Ga vacancy point defect near the junction of InP(001) and In0.5Ga0.5As lattice-coherent with it in the plane, 5.2 Å deep in In0.5Ga0.5As, measured from interface 1, 4-fold coordinated by As | r²SCAN (remark: one site in one model; the defect moves or rebonds away from this site; not converged with the cell's size; a broken-symmetry spin state; the same calculation in HSE06 missed its lab check) | effective correlation energy U (charge 0): -0.51 eV
(Li, Ti) co-doped layered hexagonal AlN with 2.08% Li and 4.17% Ti on the cation sites, layers held flat, zero stress, one Al45Ti2LiN48 special quasirandom structure (SQS) | r2SCAN+rVV10 | effective coordination number of N: 4.7 | mean bond length of N: 1.948 Å
CH2N(ads) → HCN(ads) + H(ads) on RuAl(110) with mixed Al/Ru termination | harmonic transition-state theory on rev-vdW-DF2 (remark: this method missed its lab check on barriers) | log10 of the forward rate constant in s⁻¹ (200 °C): 6.1 | log10 of the forward rate constant in s⁻¹ (300 °C): 7.4 | log10 of the forward rate constant in s⁻¹ (400 °C): 8.3 | log10 of the backward rate constant in s⁻¹ (300 °C, per site at unit coverages): 3.6
gaseous ScEt2(NH2), name: amidodiethylscandium | binary-encounter-Bethe (BEB) theory on Hartree-Fock orbitals with an ωB97M-V threshold (remark: not checked against measurements) | total electron-impact ionization cross section at 10 eV: 0.523 Å² | total electron-impact ionization cross section at 12 eV: 1.49 Å² | total electron-impact ionization cross section at 15 eV: 3.26 Å² | total electron-impact ionization cross section at 20 eV: 7.13 Å² | total electron-impact ionization cross section at 30 eV: 12.6 Å² | total electron-impact ionization cross section at 50 eV: 17.0 Å²